Ir3Mn (space group I4/mmm, no. 139) was studied in DFT-r2SCAN, where its log moment slope with log volume equals 1.07 and its hydrostatic bulk modulus equals 287 GPa.